When bromine substituting for selenium in a sheet of WNbS3Se (1/6 substitution) is calculated with r²SCAN+SOC, the near-Fermi-level density of states (DOS, window half-width ≈ 0.4 eV) is 0.349 states/eV per atom. When AlInAg6 (space group P4/mmm, #123) is calculated with r²SCAN, the near-Fermi-level density of states (DOS, window half-width ≈ 0.4 eV) is 0.300 states/eV per atom. We ran optB88-vdW on Hf substituting for Ca in Ca2YPt9 (space group C2/m) (1 in 6) and found that its near-Fermi-level density of states (DOS, window half-width ≈ 0.4 eV) is 0.646 states/eV per atom. We ran HSE on W3TaS5Te3 (space group Pm, #6) and found that its near-Fermi-level density of states (DOS, window half-width ≈ 0.4 eV) is 0.317 states/eV per atom. When a neutral missing platinum atom (next to 4 Cu and 8 Pt) in L13 CuPt3 (32-atom supercell) is calculated with r²SCAN+D3(BJ)-ATM, the near-Fermi-level density of states (DOS, window half-width ≈ 0.4 eV) is 0.907 states/eV per atom. When hafnium substituting for yttrium (next to 4 Al and 4 Zn) in Al3ZnY4 (space group P4/mmm, #123) (25% Hf-doped) is calculated with HSE, the near-Fermi-level density of states (DOS, window half-width ≈ 0.4 eV) is 0.386 states/eV per atom. We ran GGA-PBEsol on a neutral missing cobalt atom (11-fold site) in Pd2Co2Ti3As4 (space group Pm, #6) (33-atom supercell) and found that its near-Fermi-level density of states (DOS, window half-width ≈ 0.4 eV) is 0.609 states/eV per atom. When V substituting for Nb (site 1 of 2) in Nb5MoSn2 (space group P-4m2) (20% V) is calculated with LDA, the near-Fermi-level density of states (DOS, window half-width ≈ 0.4 eV) is 1.026 states/eV per atom. When Al3Au4 (space group Fmmm, #69) is calculated with r²SCAN, the near-Fermi-level density of states (DOS, window half-width ≈ 0.4 eV) is 0.184 states/eV per atom. When Ta2NbTi5C6 (space group Amm2, #38) is calculated with r²SCAN, the near-Fermi-level density of states (DOS, window half-width ≈ 0.4 eV) is 0.309 states/eV per atom and the mixing energy relative to Ti3TaC3 and Nb3TaC3 in the Cmcm structure is -15.53 meV/atom. When a neutral missing niobium atom (site 1 of 5) in FeWNb14 (space group P4/mmm, #123) (32-atom supercell) is calculated with HISS, the near-Fermi-level density of states (DOS, window half-width ≈ 0.4 eV) is 0.888 states/eV per atom. We ran TM on S substituting for P (next to 3 Ti and 3 V) in TiV3C2P2 (space group P3m1) (1 in 8) and found that its near-Fermi-level density of states (DOS, window half-width ≈ 0.4 eV) is 0.414 states/eV per atom.